Computed values

| crystal | space group | system | functional | result |
|---|---|---|---|---|
| GeSiC2 | P-6m2 | -1% uniaxial strain along [0001] | PBEsol+D3(BJ)-ATM | lowest optical phonon at the zone centre (negative if imaginary) 53.14 cm⁻¹; mean electronic relative permittivity 10.12; long-wavelength refractive index (mean over directions) 3.182 |
| Ru4GeSi | P-6, hexagonal | - | PET-OMat-S (machine-learned potential) | lowest optical phonon at the zone centre (negative if imaginary) 57.06 cm⁻¹ |
| Ca2ZrTiO6 | Fm-3m, cubic | - | MACE-MPA-0 (machine-learned potential) | lowest optical phonon at the zone centre (negative if imaginary) -223.9 cm⁻¹ |
| Cr2AlSbSe6 | R3, rhombohedral | - | MACE-MPA-0 (machine-learned potential) | lowest optical phonon at the zone centre (negative if imaginary) 33.59 cm⁻¹ |